Calculated properties

compound; space group; case; method; remark; d_min(Lu–first shell) [angstrom]; first-shell Lu bond distance (max.) [angstrom]
LaLuO3; P3m1; -2.4% isotropic strain within the (0001) plane; PBE; doubtful; 2.155; 2.184
La2YLuO6; Pm; -; PBE; -; 2.197; 2.685
LuH3O3; P63; biaxially strained by +3% in the (11-20) plane, cell otherwise fixed; PBEsol; doubtful: a control may not isolate what it is meant to, or may not be quite as described; 2.373; 2.747